Calculated properties

Ag6ZnIn in No. 148 | DFT-r2SCAN | ħω_p (intraband, unscreened): 7.77 eV | minimum unscreened plasma energy over polarizations: 7.17 eV | lowest volume plasmon energy Ep: 7.23 eV | LSPR quality factor −ε′/ε″ (λ = 633 nm): 1.5 | solar absorptance of an opaque sample: 18 % | luminous transmittance of a 10 nm thick film: 27 %
Rb4AgPu3S8 in No. 166 | r²SCAN+rVV10 | magnetization M: 0.81 μB per atom